H2O adsorbed on the Ru(0001) surface precovered with 2.9 × 10^14 CH2CHCH2/cm², slab cell with a surface area of 1.02 nm² | rev-vdW-DF2 | longest O-H bond length within the adsorbate: 0.99 Å